orthorhombic Pt$_{8}$Si in Cmmm by r2SCAN → E$_{form}$ -0.25 eV/atom
rhombohedral sodium thioarsenate (Na$_{3}$AsS$_{4}$) in R3c by r2SCAN → E$_{form}$ -0.92 eV/atom
cubic BeMgCs$_{2}$Cl$_{6}$ in Fm-3m by HSE06 → E$_{form}$ -1.76 eV/atom
hexagonal ThSrN$_{2}$ in P6$_{3}$/mmc by r2SCAN+rVV10 → E$_{form}$ -1.57 eV/atom
Sn3AsBr3 in R3m by r2SCAN+rVV10 → E$_{form}$ -0.43 eV/atom
Ti2WGe2 in P4/mbm by r2SCAN → E$_{form}$ -0.51 eV/atom
orthorhombic NiCr$_{2}$Ta$_{3}$Si$_{3}$ in Amm2 by PBE → E$_{form}$ -0.54 eV/atom
trigonal Au$_{3}$PtCs$_{4}$ in P-3m1 by r2SCAN+rVV10 → E$_{form}$ -0.27 eV/atom
rhombohedral MgLiH$_{3}$ in R3c by r2SCAN → E$_{form}$ -0.34 eV/atom
monoclinic AlNbC$_{4}$N$_{8}$ in P2/c by r2SCAN+D4 → E$_{form}$ -0.34 eV/atom
tetragonal GaAgCl$_{5}$ in I-4 by r2SCAN+rVV10 → E$_{form}$ -1.02 eV/atom
hexagonal Al$_{2}$MgC$_{2}$ in P6$_{3}$/mmc by r2SCAN → E$_{form}$ -0.11 eV/atom